Computed values

According to r²SCAN+rVV10, Ba$_{5}$SrTe$_{2}$O$_{12}$ (space group #88) has a total magnetic moment per atom of 0.0 μB per atom.
At the anisotropic Eliashberg theory in r²SCAN level, Li$_{2}$AlB$_{2}$ (space group #166) (spin-orbit: if heavy) shows an anisotropic Migdal–Eliashberg critical temperature T$_{c}$ (r²SCAN, SOC-corrected where applicable) of 34.3 K.
At the DFT (r2SCAN) level, aluminium phosphide (AlP) (space group #45) shows a total magnetic moment per atom of 0.0 μB per atom.
According to G₀W₀@r²SCAN, HfBeGe (space group #194) has an excited-electron lifetime at 2 eV from one-shot GW of 18.6 fs, a mean free path for inelastic scattering of 2 eV electrons at the G0W0 level of 12.7 nm, a mean free path for inelastic scattering of 5 eV electrons at the G0W0 level of 1.7 nm, a quasihole lifetime at 2 eV from one-shot GW of 16.6 fs and a hole IMFP at 2 eV (G0W0) of 7.3 nm.
According to DFT (r2SCAN), Cs4NiPdBiP3 (space group Amm2) has a total magnetic moment per atom of 0.0 μB per atom.
According to hybrid DFT (HSE06), beta-GaO(OH) (space group Pmn21) has a minimum vertical separation between the two lowest conduction bands near the CBM (HSE06, up to 5 eV) of 4.50 eV.
At the r²SCAN, for the best-conducting or the mean polarisation level, Ca$_{3}$LaO$_{4}$ (space group #214) shows an energy of the lowest-lying plasmon mode for the most conducting or the mean polarization of 1.97 eV.
According to r²SCAN+rVV10, CaBi$_{2}$O$_{4}$ (space group #135) has a total magnetic moment per atom of 0.0 μB per atom.
At the DFT (r2SCAN) level, y-yttrium pyrosilicate shows a lattice contribution to the thermal conductivity at room temperature, maximized over direction (Boltzmann equation, r2SCAN functional) of 8.05 W/m-K.
At the r²SCAN+rVV10 level, Cs5SnBi2P (space group Pnma) shows a crystal density of 5.10 g/cm3, a decomposition energy (negative if stable) of 14 meV atom⁻¹ and an atomisation energy per atom of 2.31 eV per atom.
At the DFT (r2SCAN) level, disilicon tritelluride (Si$_{2}$Te$_{3}$) (space group #146) (temperature: 300) shows a Γ$_{4ph}$/Γ$_{total}$ of heat-carrying phonons at room temperature (r2SCAN, BTE) of 38.3 % and a Λ$_{50}$ at room temperature (phonon BTE, r2SCAN) of 29.6 nm.
At the DFT (r2SCAN) level, LiMoN$_{2}$ (10-12) (space group #194) shows a surface energy γ of 1.0 J m⁻².